Computed values

* CaY$_2$InN [P4/mmm], Hf$_\text{Ca}$, 16.7% Hf: r2SCAN a 4.813 Å, lattice parameter c 4.791 Å, average distance from the dopant site to its 2 nearest neighbors 2.177 Å, per-atom volume change ΔV/V$_0$ -1.698 %
* BeCu$_2$SiTe$_4$ [I-42m], Se$_\text{Te}$, 1 in 16: r2SCAN a 5.787 Å, lattice parameter c 11.83 Å, average distance from the dopant site to its 4 nearest neighbors 2.390 Å, per-atom volume change ΔV/V$_0$ -1.387 %
* ordered GaP$_{0.125}$As$_{0.875}$ [Pmm2]: r2SCAN a 3.987 Å, b-axis lattice constant 15.96 Å, lattice parameter c 5.635 Å
* KICl$_2$ [P6$_3$/mmc], Na$_\text{K}$, 1 in 8: r2SCAN a 4.877 Å, lattice parameter c 15.61 Å, average distance from the dopant site to its 6 nearest neighbors 2.874 Å, per-atom volume change ΔV/V$_0$ -3.405 %
* AuCu2Sn3 [P-3m1], Ge substituting for Sn (site 2 of 3), 1 in 18: r2SCAN a 4.194 Å, lattice parameter c 15.59 Å, average distance from the dopant site to its 6 nearest neighbors 2.680 Å, per-atom volume change ΔV/V$_0$ -0.935 %
* BaRu2O6 [P-31m]: r2SCAN a 5.294 Å, lattice parameter c 5.480 Å
* TaPt$_2$ [Pnma]: r2SCAN a 4.947 Å, b-axis lattice constant 4.515 Å, lattice parameter c 8.537 Å, density ρ 19.90 g/cm^3, average nearest-neighbour interatomic distance 2.715 Å, minimum atomic pair distance r$_{min}$ 2.699 Å
* Ti$_4$NbMo$_3$C$_4$ [R3m]: r2SCAN a 5.989 Å, lattice parameter c 14.95 Å
* RhCo$_5$Pt$_2$ [I4/mmm]: PBEsol a 5.205 Å, lattice parameter c 7.193 Å
* Al$_2$SiS [I-42d]: r2SCAN a 5.545 Å, lattice parameter c 11.27 Å
* CaMg$_2$AsBi [P3m1], Sn$_\text{Bi}$, 1 in 9: r2SCAN a 4.532 Å, lattice parameter c 7.458 Å, average distance from the dopant site to its 7 nearest neighbors 2.981 Å, per-atom volume change ΔV/V$_0$ -0.233 %
* MgGa$_2$Se$_2$Te$_2$ [P1], Cu$_\text{Mg}$, 1 in 5: r2SCAN a 5.925 Å, b-axis lattice constant 5.969 Å, lattice parameter c 6.927 Å, average distance from the dopant site to its 4 nearest neighbors 2.511 Å, per-atom volume change ΔV/V$_0$ -1.895 %